| Compound | Symmetry | Theory | Refractive index extrapolated to infinite wavelength | High-frequency dielectric constant | 589 nm refractive index | Long-wavelength birefringence | Δn at 589 nm | Direct absorption onset at α = 1 μm⁻¹ [eV] |
|---|---|---|---|---|---|---|---|---|
| CuAmCl6 | C2/m | r²SCAN+rVV10 shifted to the HSE06 gap | 2.32 | 5.36 | 3.53 | 0.640 | 2.600 | 1.81 |